At the r²SCAN level, P on Zn's site in MgZn7Se8 in F-43m (an ordered alloy, on the 24g site with 4 Se neighbours at a mean 2.46 Å) shows a closest phosphorus–selenium distance, charge state +3 of 2.26 Å, a distance of the P atom from the lattice site, charge +3 of 0.02 Å, a closest phosphorus–selenium distance, charge state +2 of 2.37 Å, a distance of the P atom from the lattice site, charge +2 of 0.01 Å, a closest phosphorus–selenium distance, charge state +1 of 2.46 Å and a distance of the P atom from the lattice site, charge +1 of 0.06 Å.